Simulation summary

Calculations on YScZn2Sn2 (P63/mmc) with r²SCAN yield an elastic constant C11 of 153 GPa, an elastic constant C12 of 55.4 GPa, an elastic constant C13 of 46.0 GPa, an elastic constant C33 of 85.9 GPa and an elastic constant C44 of 57.5 GPa.
With r²SCAN, we obtain for Ta5Nb4Mo (P4/mmm) an elastic constant C11 of 285 GPa, an elastic constant C12 of 156 GPa, an elastic constant C13 of 153 GPa, an elastic constant C33 of 275 GPa, an elastic constant C44 of 44.5 GPa and an elastic constant C66 of 39.8 GPa.